First-principles data

| compound | symmetry | case | method | remark | result | experimental value |
|---|---|---|---|---|---|---|
| Tl2CuCl2Br2 | I4/mmm | - | MACE-MPA-0 (machine-learned potential) | - | atomic volume 29.3 Å^3/atom | - |
| BaLaMn2S5 | P4/mmm | - | MACE-MPA-0 (machine-learned potential) | - | lowest zone-centre optic mode frequency (negative when imaginary) -32.74 cm⁻¹ | - |
| Si3CSe8 | C2 | - | DFT-HSE06 | - | electron effective mass m* 0.84 m_0 | - |
| TiMnTe4 | P-3m1 | - | vdW-DF-cx | - | density of states N(E) averaged over approximately EF ± 0.2 eV 0.654 states/eV per atom; near-EF spin polarization -5.61 %; highest spin moment of any atom 2.963 μB | - |
| In2HfBr2I4 | C2/m | biaxial ε∥ = -1.5%, (100) plane | DFT-HSE06 | - | lattice constant a 13.57 Å; lattice constant b 8.030 Å; cell length c 8.033 Å; crystal density 5.029 g/cm3; mean nearest-neighbour distance 2.890 Å; d_min(Hf–first shell) 2.569 Å | - |
| Ta3Au2 | I4/mmm | - | AM05 | doubtful: it includes the strain energy of another functional's geometry | enthalpy of formation -0.16 eV atom⁻¹ | - |
| Mn5Co | P-62m | - | DFT (LDA) | doubtful: it includes the strain energy of another functional's geometry | enthalpy of formation -0.07 eV atom⁻¹ | - |
| ScNbBi | I4/mmm | - | DFT-r2SCAN | - | crystal density 8.598 g/cm3; mean nearest-neighbour distance 2.959 Å; lattice constant a 4.172 Å; cell length c 15.39 Å; average of the 12 shortest interatomic distances from the Nb site 3.074 Å | - |
| La2Au6Si | P-3m1 | - | r2SCAN+rVV10+SOC | - | density of states N(E) averaged over approximately EF ± 0.2 eV 0.495 states/eV per atom | - |
| SrPdSe | I4_1md | - | DFT-HSE06 | - | calculated direct gap Eg,dir 0.827 eV | - |
| In2BiSe | R-3m | - | DFT-PBEsol | - | average electron speed at the Fermi level 9.026 10⁵ m/s | - |
| C20H20S2 | P-1 | - | rVV10 | - | calculated direct gap Eg,dir 2.550 eV | - |
| Ti4CoCu | P4/mmm | lattice fixed to that of Ti4CoAg | DFT-PBEsol | - | calculated energy band gap 0.00 eV | - |
| PbNb2O6 | Pmma | - | DFT-HSE06 | - | optical absorption threshold at 10 per micron 4.011 eV; spectral reflectance at 589 nm 17.32 %; n at 589 nm 2.426; optical constant k at λ = 589 nm 0.000; n at 193 nm 2.036; optical constant k at λ = 193 nm 1.988 | PbNb2O6 (changbaiite (trigonal), R3m): refractive index 2.476 (at 589 nm, in the basal plane) |
| TiNiCo2 | P4/mmm | external pressure of 7.5 GPa | SCAN | doubtful | magnetic moment 0.46 μ_B/atom | - |
| U4B3C5 | Pmm2 | +1.2% uniaxial strain along [100] | DFT-r2SCAN | - | lattice constant a 3.272 Å; lattice constant b 3.629 Å; cell length c 11.79 Å; crystal density 12.39 g/cm3; mean nearest-neighbour distance 1.811 Å; d_min(C–first shell) 1.478 Å | - |
| zeta phase FeZn13 | - | biaxial ε∥ = -1.2%, (001) plane | DFT-HSE06 | - | density of states N(E) averaged over approximately EF ± 0.4 eV 0.208 states/eV per atom | - |
| Mg2Hg2ZnSe5 | I-4m2 | - | PET-MAD-S 1.6 (machine-learned potential) | - | shear modulus (VRH average) 18.17 GPa; Young's modulus (Voigt–Reuss–Hill average) 48.55 GPa; elastic stiffness c11 77.59 GPa; elastic stiffness c12 26.95 GPa; elastic stiffness c13 42.62 GPa; elastic stiffness c33 64.05 GPa | - |
| GaAl2P3 | P3m1 | -1.6% uniaxial strain along [0001] | GLLB-SC | - | calculated direct gap Eg,dir 3.059 eV | - |
| ZrSnSe2S2 | P-4 | external pressure of 3 GPa | DFT-PBEsol | - | calculated direct gap Eg,dir 0.776 eV | - |
| body-centered cubic Na | - | - | DFT-PBEsol | - | density of states N(E) averaged over approximately EF ± 0.2 eV 0.451 states/eV per atom; average electron speed at the Fermi level 10.89 10⁵ m/s; shear modulus (VRH average) 2.85 GPa; Young's modulus (Voigt–Reuss–Hill average) 7.62 GPa; elastic stiffness c11 8.79 GPa; elastic stiffness c12 7.38 GPa | shear modulus 2.53 GPa (bcc, 298 K), Young's modulus 6.79 GPa (bcc), C11 7.39 GPa (single crystal, 299 K, low reliability), C12 6.2 GPa (300 K) |
| Hf4N3 | C2/m | biaxial ε∥ = -1%, (001) plane | DFT-HSE06 | - | calculated energy band gap 0.00 eV | - |
| TaCu3 | P-6m2 | - | DFT-PBEsol | - | elastic stiffness c13 112.2 GPa; elastic stiffness c33 269.7 GPa; elastic stiffness c44 55.65 GPa; Poisson's ratio (Hill) 0.386; aggregate compressional wave velocity VP 4.304 km s⁻¹; transverse wave speed cT in a polycrystalline solid 1.854 km s⁻¹ | - |
| La4AlSiNO8 | P2_1/c | - | DFT-PBEsol | - | crystal density 5.417 g/cm3; mean nearest-neighbour distance 1.969 Å; lattice constant a 8.033 Å; lattice constant b 10.89 Å; cell length c 11.26 Å; conventional unit cell angle β 110.4 deg | - |